{"compound": "BaZn₂Si₂O₇", "space_group": "Cmcm, no. 63", "system": "O-site N, on the 8g position, fractional coordinates 0.19, 0.97, 0.25", "method": "DD-RSH-CAM", "(+1/0) charge transition level above the VBM [eV]": 1.72, "donor ionization energy (+1/0) [eV]": 5.94, "acceptor ionization energy (0/-1) [eV]": 4.28, "(0/-1) charge transition level below the CBM [eV]": 3.37}
{"compound": "RbAu5", "space_group": "P6/mmm", "system": "(10-10) surface, ending in Au over 2 Au", "method": "r2SCAN meta-GGA", "electron work function [eV]": 5.08}
{"compound": "ZnBe₂Se₃", "space_group": "Cc, no. 9", "system": "Be-site Li, 4a site (0.0, 0.25, 0.5), most favorable growth conditions for the defect", "method": "r2SCAN with HSE06 band edges", "defect formation enthalpy with the Fermi energy at midgap [eV]": -0.24}
{"compound": "Sb2(SO4)3", "space_group": "P21/c", "system": "self-trapped hole", "method": "r2SCAN meta-GGA", "self-trapping energy [eV]": 1.09, "trap level above the valence band edge [eV]": 2.86, "distortion energy E_dist [eV]": 1.77}